Simulation summary

Task: estimate the r2SCAN+rVV10 result for sphalerite-type AlN with Ga occupying 66.7% of the cation sublattice (0 GPa, Ga32Al16N48 quasirandom supercell, single configuration).
Answer: average Bader charge of Al 2.49 e, average Bader charge of Ga 1.65 e and average Bader charge of N -1.93 e